Calculated properties

ωB97M-V//r²SCAN+rVV10 run on bulk solid GaF3 (space group R-3c), etch reaction GaF3(s) + 3 H2O(g) → Ga(OH)3(g) + 3 HF(g) (remark: only r2SCAN+rVV10 has a lab check's verdict) finished: energy change of the overall reaction per etched atom = 3.40 eV
RPBE//r²SCAN+rVV10 run on LaCl3(10-10) slab, reaction La* + 3 Cl* + en(g) → La vacancy + LaCl3(en)(g) (en = ethylenediamine) at a top La atom (originally bonded to 8 Cl), 1.96 nm² cell (remark: not checked against measurements) finished: energy change of the overall reaction per etched atom = 0.70 eV
r²SCAN+rVV10 run on SnF4(001), reaction Sn* + 4 F* + 2 CH3OH(g) → Sn vacancy + SnF2(OCH3)2(g) + 2 HF(g) at a top Sn atom (originally bonded to 6 F), 1.65 nm² cell (remark: this method missed its lab check on which materials etch) finished: energy change of the overall reaction per etched atom = 5.06 eV
HSE06-D3(BJ)//r²SCAN+rVV10 run on bulk solid ZnF2 (space group P42/mnm), etch reaction ZnF2(s) + Htfac(g) → ZnF(tfac)(g) + HF(g) (tfac = trifluoroacetylacetonate) (remark: only r2SCAN+rVV10 has a lab check's verdict) finished: energy change of the overall reaction per etched atom = 2.07 eV